First-principles data

HfSiC2 (space group Pmc21, no. 26), ε_biax = -3.6% in the (001) plane, all other strains zero
functional: AM05
E_strain: 53.32 meV per atom
half-trace of the in-plane stress tensor (compression negative): -20.23 GPa

B8 BaO, +1.2% uniaxial deformation along [1-100]
functional: SG4
E_strain: 0.566 meV per atom
applied uniaxial stress (σ > 0 for tension): 0.876 GPa

CuAlSnSe4 (space group I-4, no. 82), -1% biaxial strain parallel to (001)
functional: DFT-r2SCAN
E_strain: 0.855 meV per atom
half-trace of the in-plane stress tensor (compression negative): -0.558 GPa

BiSbGeO5 (space group Cm, no. 8), +2.4% uniaxial deformation along [001]
functional: CHGNet 0.3.0+D3(BJ) (machine-learned potential)
E_strain: 2.158 meV per atom
applied uniaxial stress (σ > 0 for tension): 1.954 GPa